DFT results

r2SCAN+rVV10+SOC predicts that substitutional defect Sn_W in an unsupported 2H-WS$_2$ sheet one monolayer thick (remark: such values missed their lab check) has a charge-state transition level (2−/−) referenced to the VBM of 1.76 eV, a charge-state transition level (2−/−) under the CBM of -0.05 eV and a Fermi-level position of the -1/-2 charge-state transition, with the vacuum level as zero of -3.96 eV. r2SCAN+rVV10 on r2SCAN geometries gives an added Ag atom in a-Si:H (H content 10 at.%) (most stable site in each amorphous cell, cell-averaged) (remark: not checked against measurements; a learned potential made the glass) a charge-state transition level (−/+) referenced to the VBM of 0.58 eV. HSE predicts that Ru on Al's site in wurtzite AlN (space group P63mc) (remark: less sure for a partly filled d or f shell; the host's gap may be too narrow) has a charge-state transition level (2−/−) referenced to the VBM of 4.33 eV and a charge-state transition level (2−/−) under the CBM of 1.26 eV. HSEsol gives Al-site Na (NaAl) in alpha-aluminum(III) oxide (most stable geometry for each charge state) (remark: not checked against measurements) a charge-state transition level (−/0) referenced to the VBM of 1.14 eV, a pressure coefficient of ε(0/-1) − E$_V$ of -1 meV/GPa and a linear pressure coefficient of E$_{CBM}$ − ε(0/-1) of 51 meV/GPa.